TASK gives interstitial hydrogen near the interface between GeO₂ and Ge(001) (1.9 Å into the amorphous GeO2 from interface 2, bonded to 1 O at charge +1, bonded to 1 Ge at charge -1) (remark: one site in one model; shallow levels aren't counted; its rebonding leaves an atom further out short of a bond) a stable charge with the Fermi level at the VBM of Ge of 1 e and a stable charge with the Fermi level at the CBM of Ge of -1 e. LAK + Landauer transport gives the Cl-doped (101̄3)[12̄10] symmetric tilt grain boundary in hcp Ru (substituting for Ru, 2.25 solute atoms per nm²) (remark: the same calculation in r2SCAN missed its lab check on pure metals' clean boundaries; may not be converged) a specific resistance added to the clean boundary's of 0.163 fΩ m², a specific resistance of 0.482 fΩ m², a mean electron reflection probability of 45.9 % and a Landauer conductance per area of 0.9538 ×10¹⁵ S/m². r2SCAN+rVV10 predicts that the GaN (0001) face bearing H₂O on one in four first-layer Ga atoms and OH on all the others, once it has adsorbed 3.8 HF/nm² (1.05 nm² cell) (remark: a rebuilt layer, which a real surface needn't reach; the polar slab has an unscreened field; the starting surface has a lower form) has a shift of the vacuum level from the unmodified surface (against the potential deep in the slab) of 0.75 eV. HSE06 hybrid DFT predicts that H_i near the interface between amorphous SiO₂ and β-Ga₂O₃(2̄01) (1.6 Å into the amorphous SiO2 from interface 2, bonded to 1 O at charge +1, bonded to 1 Ga at charge -1, Fermi level at the VBM of β-Ga2O3, against H2 molecules) (remark: one site in one model; the H stays a proton, with its electrons on the stack's own atoms; not checked against measurements) has a formation energy (charge 0) of 2.07 eV.